DFT results

cubic iron (Fe) in Im-3m, stretched along [111], otherwise unconstrained | PBEsol (remark: past the first instability in PBEsol) | interatomic distance for the most elongated Fe–Fe neighbor pair under 25% tensile strain: 3.018 angstrom | interatomic distance for the most elongated Fe–Fe neighbor pair under 27.5% tensile strain: 3.078 angstrom | interatomic distance for the most elongated Fe–Fe neighbor pair under 30% tensile strain: 3.139 angstrom | interatomic distance for the most elongated Fe–Fe neighbor pair under 32.5% tensile strain: 3.199 angstrom | interatomic distance for the most elongated Fe–Fe neighbor pair under 35% tensile strain: 3.260 angstrom